Calculated properties

Q: What does r²SCAN+rVV10 give for MgB9N(0001) covered by NbIr3(111)?
A: The shortest nearest-neighbor distance across the interface is 2.23 angstrom and the interface dipole Δ is 0.966 eV.

Task: estimate the r²SCAN+rVV10 result for AlNbO4(001) covered by Pt2Si(100).
Answer: shortest nearest-neighbor distance across the interface 1.84 angstrom and interface dipole Δ 1.04 eV

Task: estimate the r²SCAN+rVV10 result for YPtSb(110) covered by TiSe(10-10).
Answer: shortest nearest-neighbor distance across the interface 2.63 angstrom and interface dipole Δ 0.424 eV

Task: estimate the r²SCAN+rVV10 result for YScO3(001) covered by ZrRu(110).
Answer: shortest nearest-neighbor distance across the interface 2.06 angstrom and interface dipole Δ 1.29 eV

Q: What does r²SCAN+rVV10 give for MgSiAs2(110) covered by Al(100), lattice match 3?
A: The shortest nearest-neighbor distance across the interface is 2.48 angstrom and the interface dipole Δ is 0.204 eV.

Task: estimate the r²SCAN+rVV10 result for Bi2Te3(0001) covered by MoB2(10-14).
Answer: shortest nearest-neighbor distance across the interface 2.75 angstrom and interface dipole Δ 0.512 eV

Task: estimate the r²SCAN+rVV10 result for AlF3(11-20) covered by NdMg2(110).
Answer: shortest nearest-neighbor distance across the interface 1.98 angstrom and interface dipole Δ -1.99 eV

Q: What does r²SCAN+rVV10 give for TaAs(001) covered by TaNi2(001)?
A: The shortest nearest-neighbor distance across the interface is 2.34 angstrom and the work function of TaNi2 minus that of TaAs is 0.937 eV.

Q: What does r²SCAN+rVV10 give for NdBO3(101) covered by In(001)?
A: The shortest nearest-neighbor distance across the interface is 2.43 angstrom and the interface dipole Δ is 1.31 eV.

Task: estimate the r²SCAN+rVV10 result for KAlF4(001) covered by NiGe(001).
Answer: shortest nearest-neighbor distance across the interface 3.11 angstrom and interface dipole Δ 0.774 eV

Task: estimate the r²SCAN+rVV10 result for Si(111) covered by MnTe(10-10), lattice match 3.
Answer: shortest nearest-neighbor distance across the interface 2.52 angstrom

Q: What does r²SCAN+rVV10 give for Cu2SiSe3(010) covered by hexagonal La(0001)?
A: The shortest nearest-neighbor distance across the interface is 2.82 angstrom and the interface dipole Δ is -0.918 eV.